DFT results

We ran PET-OMAD-S (machine-learned potential) on Ge2Si3 [Imma] and found that its elastic Debye temperature is 427.4 K.
When Sr2AlNbO6 [I4/m] is calculated with LDA, the mean electron mass is 0.87 electron masses.
When A-Gd2O3 ((10-10) plane strained biaxially by -2.4%) is calculated with PET-OMat-S (machine-learned potential), the lowest optical phonon at the zone centre (negative if imaginary) is 102.6 cm⁻¹.
We ran LDA on GaAl3As4 [I-42m] and found that its volume is 22 Å³ per atom.
We ran LDA on CaBaTi2O6 [Amm2] and found that its lowest optical phonon at the zone centre (negative if imaginary) is 110.8 cm⁻¹.
When MgCd3Ge2O8 [R-3m] is calculated with PBEsol+D3(BJ), the calculated band gap is 1.0 eV.
When KCoSe2 [R3m] is calculated with r2SCAN+rVV10, the volume is 21 Å³ per atom.
We ran r2SCAN0 on orthorhombic LaInO3 [Pnma] (-0.75% uniaxial strain along [100]) and found that its calculated band gap is 5.6 eV.
When BaNbSbO6 [Cm] is calculated with PBEsol, the static permittivity is 14.
We ran PET-OMat-S (machine-learned potential) on BaZrRhAl [F-43m] and found that its energy of formation is 0.1 eV per atom.
We ran r2SCAN on ZrTi5O2 [Imm2] (remark: doubtful: the cells may differ in a second way, such as a distortion that only some of them made, so their differences needn't come from the stated change) and found that its energy of formation is -1.5 eV per atom.
When W2MoNi [P4/mmm] is calculated with PBEsol, the lowest optical phonon at the zone centre (negative if imaginary) is 142.9 cm⁻¹, the resistivity from phonons at 300 K (in the basal plane) is 13.60 μΩ cm, the resistivity from phonons at 300 K (along c) is 14.66 μΩ cm, the electron-phonon coupling constant λ is 0.633 and the electrons' mean free path at 300 K is 4.713 nm.
We ran HSE06 on Ti3Mo [Immm] and found that its bulk modulus is 146 GPa.
Measurements on CaO (Fm-3m) find a formation enthalpy of -635.5 kJ/mol (298.15 K). When rocksalt CaO is calculated with revTPSS, the energy of formation is -3.0 eV per atom.
When Hf4InB2P [P-6m2] is calculated with BEEF-vdW, the volume is 18 Å³ per atom.
When SnCdS2 [P3m1] is calculated with LDA, the lowest optical phonon at the zone centre (negative if imaginary) is 50.90 cm⁻¹.
Experiment gives unstrained BaTe (Fm-3m) a density of 5.13 g/cm³ (298 K). When rocksalt BaTe ((001) plane strained biaxially by +1.5%) is calculated with r2SCAN, the density is 4.869 g/cm³, the mean distance to the nearest neighbour is 3.517 Å, the shortest distance from Ba to its first shell of neighbours is 3.517 Å, the longest distance from Ba to its first shell of neighbours is 3.584 Å and the strain normal to the (001) plane is -0.393 %.
When Ba2MgCd3Ge4 [C222] ((001) plane strained biaxially by -0.5%) is calculated with HSE06, the volume is 25 Å³ per atom.
When BaSr2NiO4 [C2/c] is calculated with HSE06, the energy of formation is -2.3 eV per atom.
When V2SSeTe2 [R3m] is calculated with LDA, the density of states within about 0.2 eV of the Fermi level is 0.675 states/eV per atom, the spin polarisation near the Fermi level is -49.47 % and the largest spin moment on one atom is 0.801 μB.
We ran HSE06 on SrAg2PtGe [I4mm] and found that its calculated band gap is 0.0 eV.
We ran LDA on TiTaW2 [Pmmm] and found that its energy of formation is 0.0 eV per atom.
When Sc2GaN3 [Immm] ((001) biaxial strain, ε_∥ = +2.4%, ε_⊥ = 0) is calculated with HSE06, the calculated smallest direct gap is 2.963 eV.
We ran rVV10 on TaGa2F8 [C2/m] (remark: doubtful: two programs disagree under rVV10) and found that its volume is 15 Å³ per atom.